With ωB97X-D3(BJ), we obtain for gaseous GeF2I2⁻ (doublet, anion of: difluorodiiodogermane) a Ge partial atomic charge (Hirshfeld) of 0.26 e, a partial charge per F atom (Hirshfeld) of -0.29 e, a partial charge per I atom (Hirshfeld) of -0.33 e, a spin population (Hirshfeld) of the germanium atom of 0.32, a Hirshfeld spin population on each F atom of 0.03 and a Hirshfeld spin population on each I atom of 0.31.
Calculations on gaseous GeMeCl3⁻ (doublet, anion of: trichloro(methyl)germane) with ωB97X-D3(BJ) yield a Ge partial atomic charge (Hirshfeld) of 0.22 e, a Hirshfeld charge on the CH₃ ligand of -0.17 e, a min. signed Hirshfeld charge on one Cl atom of -0.39 e, a highest Hirshfeld charge on any Cl atom of -0.28 e, a spin population (Hirshfeld) of the germanium atom of 0.47 and a sum of Hirshfeld atomic spin populations over the methyl ligand of 0.07.
Calculations on gaseous GeH3(SMe)⁺ (doublet, cation of: (methanethiolato)germane) with ωB97X-D3(BJ) yield a Ge partial atomic charge (Hirshfeld) of 0.43 e, a Hirshfeld charge on each terminal H atom bonded to the central Ge of 0.01 e, a Hirshfeld charge on the methanethiolato ligand of 0.57 e, a spin population (Hirshfeld) of the germanium atom of 0.03, a Hirshfeld ρ_s per terminal H at the central Ge of 0 and a Hirshfeld spin population on the methanethiolato ligand of 0.94.
With ωB97X-D3(BJ), we obtain for gaseous GeH2(NH2) (name: amidodihydridogermanium) a Ge partial atomic charge (Hirshfeld) of 0.21 e, a Hirshfeld charge on each terminal H atom bonded to the central Ge of -0.06 e, a Hirshfeld charge of the amido ligand of -0.09 e, a spin population (Hirshfeld) of the germanium atom of 0.69, a Hirshfeld ρ_s per terminal H at the central Ge of 0.07 and a net spin population on the amido moiety in the Hirshfeld scheme of 0.17.
Calculations on gaseous GeF4 (name: germanium tetrafluoride) with ωB97X-D3(BJ) yield a Ge partial atomic charge (Hirshfeld) of 0.77 e and a partial charge per F atom (Hirshfeld) of -0.19 e.
Calculations on gaseous GeF3(OH) (name: trifluoro(hydroxy)germane) with ωB97X-D3(BJ) yield a Ge partial atomic charge (Hirshfeld) of 0.73 e, a partial charge per F atom (Hirshfeld) of -0.21 e and a hydroxo ligand Hirshfeld charge q(OH) of -0.10 e.
Calculations on gaseous Ge(CH2Ph)Cl3⁺ (doublet, cation of: (benzyl)trichlorogermane) with ωB97X-D3(BJ) yield a Ge partial atomic charge (Hirshfeld) of 0.45 e, a Hirshfeld charge on the benzyl ligand of 0.76 e, a min. signed Hirshfeld charge on one Cl atom of -0.08 e, a highest Hirshfeld charge on any Cl atom of -0.05 e, a spin population (Hirshfeld) of the germanium atom of 0.06 and a Hirshfeld spin population on the benzyl ligand of 0.89.
With ωB97X-D3(BJ), we obtain for gaseous GeFCl (name: chlorofluorogermylene) a Ge partial atomic charge (Hirshfeld) of 0.45 e, a F partial atomic charge (Hirshfeld) of -0.25 e and a Cl partial atomic charge (Hirshfeld) of -0.19 e.